Simulation summary

According to r2SCAN+D3(BJ)-ATM, substitutional bromine on the sulfur site (Br_{S}) in lautite (CuAsS) [Pnma, orthorhombic] (1 in 8) has an energy of substitution of 0.85 eV.
At the LDA level, substitutional phosphorus on the antimony site (P_{Sb}) (site 1 of 2) in Ni₄TiZr₂Sb₄ [I-42m, tetragonal] (1 in 12) (remark: doubtful: it includes the strain energy of another functional's geometry) shows an energy of substitution of -0.10 eV.
At the vdW-DF-cx level, substitutional nickel on the indium site (Ni_{In}) in a sheet of GaInTe₂ (1 in 9) (remark: doubtful: it includes the strain energy of another functional's geometry) shows an energy of substitution of 2.03 eV.
According to optB88-vdW, substitutional gallium on the germanium site (Ga_{Ge}) (4-fold site) in IrBaGe₃ [I4mm, tetragonal] (1 in 15) (remark: doubtful: it includes the strain energy of another functional's geometry) has an energy of substitution of -0.01 eV.
At the PET-OMAD-S (machine-learned potential) level, substitutional indium on the silicon site (In_{Si}) (10-fold site) in Ta₅Si₃ [Fmmm, orthorhombic] (1 in 12) shows an energy of substitution of 2.17 eV.
According to SevenNet-l3i5 (machine-learned potential), substitutional gold on the titanium site (Au_{Ti}) in ZnTi₂N [P6₃/mmc, hexagonal] (1 in 16) has an energy of substitution of 2.13 eV.
At the r2SCAN level, substitutional gallium on the zinc site (Ga_{Zn}) in ZnRb₂AsH [P2₁/m, monoclinic] (1 in 6) shows an energy of substitution of 0.57 eV.
At the TM level, Na substituting for Ir in Ca5Ir3O12 [P-62m] (1 in 6) (remark: doubtful: it includes the strain energy of another functional's geometry) shows an energy of substitution of 1.33 eV.
At the PBEsol level, substitutional cesium on the potassium site (Cs_{K}) in NiLiK₂F₆ [Fm-3m, cubic] (1 in 6) (remark: doubtful) shows an energy of substitution of 0.47 eV.
According to rVV10, S substituting for N (site 1 of 2) in CoN2O2I [Pnma] (1 in 16) (remark: doubtful: the cell isn't fully relaxed) has an energy of substitution of -0.07 eV.
According to HSE06, substitutional tantalum on the magnesium site (Ta_{Mg}) in chalcopyrite MgSiP₂ (1 in 10) (remark: doubtful: it includes the strain energy of another functional's geometry) has an energy of substitution of 3.09 eV.
According to LDA, substitutional bismuth on the tellurium site (Bi_{Te}) in stannite CdCu₂SiTe₄ [I-42m, tetragonal] (1 in 16) (remark: doubtful: it includes the strain energy of another functional's geometry) has an energy of substitution of 1.14 eV.
According to LDA, substitutional antimony on the bismuth site (Sb_{Bi}) (site 2 of 3) in Bi₂Te [P-3m1, trigonal] (1 in 24) (remark: doubtful: it includes the strain energy of another functional's geometry) has an energy of substitution of 0.22 eV.
At the r2SCAN level, K substituting for Sr in BaSrAl4 [F-43m] (1 in 4) shows an energy of substitution of 1.25 eV.
According to r2SCAN, substitutional tungsten on the molybdenum site (W_{Mo}) in MoTiC [I4₁md, tetragonal] (1 in 10) has an energy of substitution of 0.12 eV.
According to r2SCAN, substitutional calcium on the palladium site (Ca_{Pd}) (site 2 of 3) in PdSe [P4₂/m, tetragonal] (1 in 16) has an energy of substitution of -2.70 eV.
At the HSE06 level, substitutional gallium on the zinc site (Ga_{Zn}) in ZnY₃ [P4/mmm, tetragonal] (1 in 8) shows an energy of substitution of -0.64 eV.
According to PET-OMat-S (machine-learned potential), substitutional lead on the magnesium site (Pb_{Mg}) (13-fold site) in GaMg₂ [P-62m, hexagonal] (1 in 18) has an energy of substitution of 0.49 eV.
According to r2SCAN, substitutional boron on the aluminum site (B_{Al}) in chalcopyrite AlCuSe₂ (1 in 8) has an energy of substitution of 2.62 eV.
According to r2SCAN+rVV10, substitutional vanadium on the tin site in SnZr₂HfSe₈ [P-3m1, trigonal] (1 in 4) has an energy of substitution of -0.50 eV.
According to MACE-MPA-0 (machine-learned potential), substitutional silicon on the aluminum site (Si_{Al}) in Al₃VZr₂ [R-3m, rhombohedral] (1 in 12) has an energy of substitution of -0.51 eV.
At the r2SCAN level, Se substituting for Cl in GdOCl [P4/nmm] (1 in 8) shows an energy of substitution of 3.24 eV.
According to r2SCAN+rVV10, Bi substituting for Co in HfCoSi [Pnma] (1 in 8) has an energy of substitution of 4.26 eV.
At the r2SCAN level, substitutional oxygen on the nitrogen site (O_{N}) (site 1 of 3) in Sc₄YN₅ [R-3m, rhombohedral] (1 in 15) (remark: doubtful) shows an energy of substitution of -3.15 eV.